{"compound": "ZnAl2B6 (zinc aluminum boride)", "space_group": "#194", "method": "DFT (LDA)", "density of states within about 0.4 eV of the Fermi level [states/eV per atom]": 0.119}
{"compound": "B19 TiPd", "method": "DFT-PBEsol", "density of states within about 0.4 eV of the Fermi level [states/eV per atom]": 1.182}
{"compound": "o-MAX TiMo2AlC2", "method": "r2SCAN+SOC", "density of states within about 0.4 eV of the Fermi level [states/eV per atom]": 0.430}
{"compound": "Pd10InHgSe2", "space_group": "I4/mmm", "system": "+1% biaxial strain in the (001) plane", "method": "DFT-r2SCAN", "density of states within about 0.4 eV of the Fermi level [states/eV per atom]": 0.349}
{"compound": "Pd3Ni3Ag2AuSn6", "space_group": "#146", "system": "biaxially strained by +2% in the (10-10) plane", "method": "r2SCAN+SOC", "density of states within about 0.4 eV of the Fermi level [states/eV per atom]": 0.340}
{"compound": "AgCuSnTe3 (silver copper tin telluride)", "space_group": "#11", "system": "+1.6% uniaxial deformation along [100], cell otherwise fixed", "method": "DFT-HSE06", "density of states within about 0.4 eV of the Fermi level [states/eV per atom]": 0.370}
{"compound": "Sn2Si5C6Ge", "space_group": "#160", "method": "SG4", "density of states within about 0.4 eV of the Fermi level [states/eV per atom]": 0.098}
{"compound": "Sc2MnZn", "space_group": "Cmmm", "system": "spins 120° spiral", "method": "WC", "density of states within about 0.4 eV of the Fermi level [states/eV per atom]": 1.251, "largest spin moment on one atom [μB]": 1.591, "energy relative to the parallel start [meV per Mn atom]": 86.89}
{"compound": "HfZrCr4", "space_group": "P-3m1", "method": "DFT-PBEsol", "density of states within about 0.4 eV of the Fermi level [states/eV per atom]": 0.884}
{"compound": "Au8In2SnPbSb4", "space_group": "#65", "system": "[100], [010] shear strain component = +1.5%", "method": "OFR2", "density of states within about 0.4 eV of the Fermi level [states/eV per atom]": 0.436}
{"compound": "Ta4ReWMnFe", "space_group": "#25", "method": "DFT-HSE06", "density of states within about 0.4 eV of the Fermi level [states/eV per atom]": 0.456, "spin polarisation near the Fermi level [%]": 1.98, "largest spin moment on one atom [μB]": 2.923}
{"compound": "Ag2CuSnTe4", "space_group": "Fmm2", "method": "DFT (LDA)", "density of states within about 0.4 eV of the Fermi level [states/eV per atom]": 0.452}
{"compound": "VTi5C6", "space_group": "C2/m", "system": "+1.5% biaxial strain in the (100) plane, other dimensions held", "method": "TM", "density of states within about 0.4 eV of the Fermi level [states/eV per atom]": 0.263}
{"compound": "RhSn2", "space_group": "Cmce", "system": "-1% uniaxial strain along [100]", "method": "OFR2", "remark": "doubtful: the average over energy may be far from the value at the Fermi level itself, and can even change the other way", "density of states within about 0.4 eV of the Fermi level [states/eV per atom]": 0.385}
{"compound": "LuNi2Ge2 (lutetium nickel germanide)", "space_group": "#139", "method": "rVV10", "density of states within about 0.4 eV of the Fermi level [states/eV per atom]": 0.695}
{"compound": "intermetallic Cu3IrCd8", "space_group": "#221", "method": "optB86b-vdW", "density of states within about 0.4 eV of the Fermi level [states/eV per atom]": 0.404}